DFT results

[DD-r²SCAN] monoclinic hafnium oxide, complex formed by a sulfur atom occupying an oxygen lattice site and the oxygen vacancy (S_O–V_O), 3-fold Hf-coordinated O site (mean distance 2.08 Å) and 3-fold Hf-coordinated O site (mean distance 2.08 Å), total magnetic moment 1 μB for q = +3 and 0 μB for q = +2, metastable configuration for q = +3 (remark: it has rearranged away from the named sites; one charge is never the lowest (negative U)): ΔQ (+3/+2) = 3.28 amu^½ Å, maximum ionic displacement between the +3 and +2 charge states = 0.21 angstrom
[HSE06 hybrid DFT] anatase titanium dioxide, cobalt atom occupying a titanium lattice site (Co_Ti), spin-polarized, total moment 1 μB at charge state 0 and 2 μB at charge state -1, not the lowest-energy structure but a metastable one at charge state -1 (remark: the same atoms are lower as another defect; a lower electronic state was found): ΔQ (0/-1) = 1.64 amu^½ Å, maximum ionic displacement between the 0 and -1 charge states = 0.16 angstrom
[HISS] hexagonal gallium nitride, complex formed by a beryllium atom occupying a gallium lattice site and the gallium vacancy (Be_Ga–V_Ga), spin-polarized, total moment 3 μB at charge state -1 and 2 μB at charge state -2, not the lowest-energy structure but a metastable one at charge state -2 (remark: the spin is unsure): ΔQ (-1/-2) = 1.81 amu^½ Å, maximum ionic displacement between the -1 and -2 charge states = 0.12 angstrom
[r2SCAN meta-GGA] α-quartz silica, complex formed by a boron atom occupying a silicon lattice site and copper at an interstitial site (B_Si–Cu_i), spin-polarized, total moment 1 μB at charge state -1 and 0 μB at charge state -2, not the lowest-energy structure but a metastable one at charge state -1 (remark: it has rearranged away from the named sites; one charge is never the lowest (negative U)): ΔQ (-1/-2) = 4.80 amu^½ Å, maximum ionic displacement between the -1 and -2 charge states = 0.38 angstrom